r²SCAN+rVV10 gives C9H10N2O4S [P21, No. 4] an energy of formation of -0.34 eV/atom.